DFT results

## Ca₃AsBr₃ (Pm3̄m, no. 221)
r²SCAN results
total (electronic + ionic) dielectric constant: 10

## beta-gallium(III) selenide (Cc, no. 9), +0.8% biaxial strain in the (001) plane
r²SCAN results
total (electronic + ionic) dielectric constant: 10

## Rb2TiCl6 (P-3m1), on the lattice of Cs2TiCl6
r²SCAN results
total (electronic + ionic) dielectric constant: 10

## SiO₂ (silica) (P2₁/c, no. 14), -2.4% biaxial strain in the (001) plane, other dimensions held
GGA-PBEsol results
total (electronic + ionic) dielectric constant: 4
lab value: unstrained SiO2 (amorphous): static permittivity 3.78 (298 K)